Calculated properties

tetragonal Ni29Al5P5(001) in P4mm, No. 99, terminated at a different atomic plane by r²SCAN → surface energy γ 1.59 J m-2
cubic Zr26N27(100) in Fm-3m, No. 225 by LDA → surface energy γ 1.66 J m-2
cubic NaBaTiTaO6(210) in F-43m, No. 216 by r²SCAN → surface energy γ 1.29 J m-2
CrB in Cmcm, (010) surface by r²SCAN → surface energy γ 2.91 J m-2
rhombohedral Ba2Cu3Ag14(10-11) in R-3m, No. 166 by r²SCAN → surface energy γ 0.80 J m-2
hexagonal Ta5Ir31Pd4(0001) in P-6m2, No. 187 by r²SCAN → surface energy γ 1.92 J m-2
rhombohedral TlInSeS(0001) in R3m, No. 160 by r2SCAN+rVV10 → surface energy γ 0.34 J m-2
trigonal Hf10Ge7(11-22) in P-31m, No. 162 by r²SCAN → surface energy γ 1.88 J m-2
rhombohedral Ti2P3(10-17) in R-3m, No. 166 by r²SCAN → surface energy γ 0.97 J m-2
tetragonal ZrRh2Bi(101) in I4/mmm, No. 139 by GGA-PBEsol → surface energy γ 1.21 J m-2
monoclinic SrY9Ga2S8(101) in P2/m, No. 10 by GGA-PBEsol → surface energy γ 0.88 J m-2
monoclinic PdPtBi2Sb2(10-2) in P2_1, No. 4 by r²SCAN → surface energy γ 0.72 J m-2
orthorhombic Co2(SeO3)F2(011) in Pnma, No. 62 by r2SCAN+U → surface energy γ 0.47 J m-2
monoclinic Y4AlO6(AsO4) in Cc, No. 9, (110) face by r²SCAN (remark: may be polar) → surface energy γ 1.28 J m-2
orthorhombic MgPt3Sn5(031) in Imm2, No. 44 by GGA-PBEsol → surface energy γ 0.77 J m-2
tetragonal Cu2GaO4(110) in I4_1/amd, No. 141 by r²SCAN → surface energy γ 1.04 J m-2
Sr3SiO5 in P63mc, (21-32) surface by r²SCAN (remark: perhaps lowered by a distortion) → surface energy γ 1.16 J m-2
triclinic Sc23MoTeSe23S24(010) in P1, No. 1 by r²SCAN → surface energy γ 0.31 J m-2
orthorhombic BiCu2SbSe4(105) in Pmn2_1, No. 31 by r2SCAN+D4 → surface energy γ 0.40 J m-2
monoclinic Y11AgNb3IO28(100) in P2, No. 3 by r²SCAN (remark: may be polar) → surface energy γ 1.01 J m-2
trigonal Ta6BCN(10-10) in P312, No. 149 by r²SCAN → surface energy γ 3.34 J m-2
monoclinic LiInHfZrS6(001) in C2, No. 5 by r2SCAN+rVV10 → surface energy γ 0.27 J m-2
triclinic Y4Zr3O12(1-20) in P-1, No. 2 by r²SCAN → surface energy γ 1.10 J m-2
Zr3TiO8 in I-42m, (105) surface by r²SCAN → surface energy γ 1.44 J m-2
Sr4Ti3GeO12 in P4/mmm, (100) surface by r²SCAN → surface energy γ 1.22 J m-2
rhombohedral Cu3Zn2Al3(10-11) in R-3m, No. 166 by r²SCAN → surface energy γ 1.23 J m-2
PrAlO3 in R-3c, (12-32) surface by r²SCAN → surface energy γ 1.67 J m-2
ZrGe8Si3Se24 in C2, (311) surface by r2SCAN+rVV10 → surface energy γ 0.55 J m-2
hexagonal Ba3SnO(20-21) in P6_3/mmc, No. 194 by r2SCAN+rVV10 → surface energy γ 0.71 J m-2
rhombohedral Sr3Mg4ON4(01-15) in R-3m, No. 166 by r²SCAN → surface energy γ 0.99 J m-2
orthorhombic Ta2NbCo3Si3(122) in Amm2, No. 38 by r²SCAN → surface energy γ 2.55 J m-2
orthorhombic ordered W3Ge0.5Si0.5(001) in Pmma, No. 51 by r²SCAN → surface energy γ 1.61 J m-2